* reaction Al(C2H5)(Cp)* → Al(C2H5)* + (Cp)* on Al-terminated NiAl(100): rev-vdW-DF2 (remark: this method puts whole depositions too far uphill; an adsorbate's ring lies on the surface, and has nearly left its metal) ΔrE for separately adsorbed species -1.07 eV